Simulation summary

monoclinic InGaZnO$_4$ in P2/m, pair made of a lithium substitutional on zinc and a fluorine substitutional on oxygen, Ga and Zn ordered in rows, charge +1, spin 1/2, on the O site with 3 In and 1 Zn at a mean 2.12 Å, about Cs symmetry, nucleus: Li with 4 O at 1.90 to 2.13 Å and 1 F at 2.08 Å, part of the defect, 2.13 Å from the atom with the most spin
functional: PBEsol on HSE06 geometries
isotropic HFCC of ⁷Li: -0.98 MHz
anisotropic ⁷Li hyperfine constant b (A∥ = a + 2b): 1.18 MHz
nuclear quadrupole coupling constant of lithium-7: 0.11 MHz
site spin magnetisation (Voronoi-cell integration): -0.002 electrons

GaN, lithium substitutional on gallium, charge +1, spin 3/2, about Cs symmetry, nucleus: Li with 4 N at 1.95 to 2.20 Å, part of the defect, 2.13 Å from the atom with the most spin
functional: r²SCAN on HSE06 geometries
remark: a lower, rearranged state exists; the ground state is unsure
isotropic HFCC of ⁷Li: -9.13 MHz
anisotropic ⁷Li hyperfine constant b (A∥ = a + 2b): -0.50 MHz
nuclear quadrupole coupling constant of lithium-7: 0.17 MHz
site spin magnetisation (Voronoi-cell integration): 0.072 electrons